Computed values

compound; space group; system; functional; result
trigonal TiPt2Se6; P-3m1, #164; As_Se defect (site 1 of 3), sublattice concentration 1/24; PBE+D3(BJ); "a-axis lattice constant 3.687 Å; c 15.59 Å; ⟨d⟩ from the doped site to its 3 NNs 2.492 Å; relative change in volume per atom -0.457 %"
orthorhombic HfPtSi2; Pmn2_1, #31; As_Si defect (next to 3 Hf, 4 Pt and 3 Si), sublattice concentration 1/16; PBEsol; "a-axis lattice constant 4.118 Å; b 5.682 Å; c 5.272 Å; ⟨d⟩ from the doped site to its 10 NNs 2.774 Å; relative change in volume per atom 1.349 %"